formula & case & theory & remark & stacking energy relative to AbBcA BcAaB [meV per unit cell] \\
\hline
bilayer of α-In2Se3-type Al2Te3 (fourfold side up) on α-In2Se3-type Al2Te3 (fourfold side down) in AbBcA AbCcA stacking & stacking sequence read from the bottom up, capital letters denote anions & HSE06-D3(BJ) on r2SCAN+rVV10 geometries & not checked against measurements; sensitive to the layer spacing, which this method didn't relax & 165.03 \\